First-principles data

Calculations on WO2(OH)-NHWO2OH dissolved in water (starting species, no attack yet on the dash-marked bond) with ωB97M-V/SMD//B3LYP-D4 yield a W-N WBO (bond to leaving group) of 0.86, a charge of the central W in Knizia's intrinsic atomic orbital scheme of 2.09 e, an intrinsic atomic orbital (IAO) charge of the departing nitrogen of -1.01 e, an E(HOMO) of -10.733 eV and a LUMO energy level (E_LUMO, potentially a diffuse state) of -0.063 eV.